First-principles data

| Compound | Space group | Case | Functional | Result |
|---|---|---|---|---|
| Ni5PtGe2Si4 | Pm | +3% biaxial strain in the (010) plane | PBEsol | mean atomic volume 13 A^3/atom |
| CaLi4B2O6 | Pnnm | +3% biaxial strain in the (100) plane | PET-MAD-S 1.6 (machine-learned potential) | mean atomic volume 10 A^3/atom |
| GaAlInSb3 | Cm | - | PBE | ΔHf -0.1 eV atom⁻¹ |
| MgSiPAs | R3m | +3% biaxial strain in the (0001) plane | PET-MAD-S 1.6 (machine-learned potential) | mean atomic volume 24 A^3/atom |